{"compound": "C8H8Br2N2O3", "space_group": "Cc", "method": "r²SCAN+rVV10", "nearest neighbours (H–O) [Å]": 0.98, "nearest neighbours (C–H) [Å]": 1.09, "nearest neighbours (C–N) [Å]": 1.15, "nearest neighbours (O–N) [Å]": 1.22, "nearest neighbours (C–C) [Å]": 1.45, "nearest neighbours (C–Br) [Å]": 1.96}
{"compound": "Ca2U2O7", "space_group": "P-1", "method": "r²SCAN+U", "nearest neighbours (U–O) [Å]": 1.96, "nearest neighbours (Ca–O) [Å]": 2.34}
{"compound": "V12ZnAl3", "space_group": "Pmmm", "method": "r2SCAN", "nearest neighbours (V–V) [Å]": 2.36, "nearest neighbours (V–Al) [Å]": 2.65, "nearest neighbours (V–Zn) [Å]": 2.66}
{"compound": "AgRh2F11", "space_group": "I4/mcm", "method": "r2SCAN", "nearest neighbours (Rh–F) [Å]": 1.82, "nearest neighbours (Ag–F) [Å]": 2.47}
{"compound": "La2Rh4P3", "space_group": "I-4m2", "method": "r2SCAN", "nearest neighbours (Rh–P) [Å]": 2.30, "nearest neighbours (La–P) [Å]": 3.09}
{"compound": "Cs2PuO2F4", "space_group": "C2/m", "method": "r2SCAN", "nearest neighbours (Pu–O) [Å]": 1.77, "nearest neighbours (Pu–F) [Å]": 2.20, "nearest neighbours (Cs–F) [Å]": 3.05}
{"compound": "Ba2PdAu4Ge3", "space_group": "P-4m2", "method": "r2SCAN", "nearest neighbours (Au–Ge) [Å]": 2.59, "nearest neighbours (Pd–Au) [Å]": 2.70, "nearest neighbours (Ba–Pd) [Å]": 3.46}
{"compound": "TiV3W4", "space_group": "Pmmm", "method": "r2SCAN", "nearest neighbours (V–W) [Å]": 2.61, "nearest neighbours (Ti–W) [Å]": 2.68}
{"compound": "RbK2BN2", "space_group": "I4/mmm", "method": "r2SCAN", "nearest neighbours (B–N) [Å]": 1.35, "nearest neighbours (K–N) [Å]": 2.76, "nearest neighbours (Rb–B) [Å]": 3.25}
{"compound": "Ce2WMoN6", "space_group": "P21/c", "method": "r2SCAN", "nearest neighbours (W–N) [Å]": 2.00, "nearest neighbours (Mo–N) [Å]": 2.02, "nearest neighbours (Ce–N) [Å]": 2.38}
{"compound": "VFe6Al", "space_group": "P4/mmm", "method": "r2SCAN", "nearest neighbours (Fe–Fe) [Å]": 2.49, "nearest neighbours (V–Fe) [Å]": 2.49, "nearest neighbours (Fe–Al) [Å]": 2.52}
{"compound": "LiCuRhF6", "space_group": "C2/c", "method": "r2SCAN", "nearest neighbours (Li–F) [Å]": 1.92, "nearest neighbours (Cu–F) [Å]": 1.93, "nearest neighbours (Rh–F) [Å]": 1.96}
{"compound": "Mg3Ga4Al", "space_group": "Pmma", "method": "r2SCAN", "nearest neighbours (Mg–Ga) [Å]": 2.84, "nearest neighbours (Ga–Al) [Å]": 2.88}
{"compound": "LiBaInSb2", "space_group": "I-4m2", "method": "r²SCAN+rVV10", "nearest neighbours (In–Sb) [Å]": 2.88, "nearest neighbours (Li–Sb) [Å]": 2.88, "nearest neighbours (Ba–Sb) [Å]": 3.69}
{"compound": "K2ZnNp3O12", "space_group": "C2/m", "method": "r2SCAN", "nearest neighbours (Np–O) [Å]": 1.86, "nearest neighbours (Zn–O) [Å]": 2.03, "nearest neighbours (K–O) [Å]": 2.82}
{"compound": "EuVSi2O7", "space_group": "C2", "method": "r²SCAN+U", "nearest neighbours (Si–O) [Å]": 1.61, "nearest neighbours (V–O) [Å]": 1.92, "nearest neighbours (Eu–O) [Å]": 2.29}
{"compound": "C16H14Cl2O3", "space_group": "P21", "method": "r²SCAN+rVV10", "nearest neighbours (H–O) [Å]": 1.00, "nearest neighbours (C–H) [Å]": 1.08, "nearest neighbours (C–O) [Å]": 1.24, "nearest neighbours (C–C) [Å]": 1.39, "nearest neighbours (C–Cl) [Å]": 1.74}
{"compound": "Pb2HoAl3O8", "space_group": "Pn-3m", "method": "r2SCAN", "nearest neighbours (Al–O) [Å]": 1.73, "nearest neighbours (Ho–O) [Å]": 2.25, "nearest neighbours (Pb–O) [Å]": 2.34}
{"compound": "Hf3CoB7", "space_group": "Cmcm", "method": "r2SCAN", "nearest neighbours (B–B) [Å]": 1.73, "nearest neighbours (Co–B) [Å]": 2.19, "nearest neighbours (Hf–B) [Å]": 2.44}
{"compound": "Ca2AgAu3Sn4", "space_group": "P-4m2", "method": "r2SCAN", "nearest neighbours (Au–Sn) [Å]": 2.63, "nearest neighbours (Ag–Sn) [Å]": 2.76, "nearest neighbours (Ca–Sn) [Å]": 3.43}
{"compound": "Heusler Ni2MnAl", "method": "r2SCAN", "nearest neighbours (Ni–Al) [Å]": 2.50, "nearest neighbours (Ni–Mn) [Å]": 2.50}
{"compound": "Mg2Ir5Si3", "space_group": "Cmc21", "method": "r2SCAN", "nearest neighbours (Ir–Si) [Å]": 2.33, "nearest neighbours (Mg–Si) [Å]": 2.61, "nearest neighbours (Mg–Ir) [Å]": 2.70}
{"compound": "LaPu2H8", "space_group": "Immm", "method": "r2SCAN", "nearest neighbours (Pu–H) [Å]": 2.30, "nearest neighbours (H–H) [Å]": 2.34, "nearest neighbours (La–H) [Å]": 2.36}
{"compound": "Ba3Fe2WO9", "space_group": "P-3m1", "method": "r²SCAN+U", "nearest neighbours (W–O) [Å]": 1.93, "nearest neighbours (Fe–O) [Å]": 1.95, "nearest neighbours (Ba–O) [Å]": 2.83}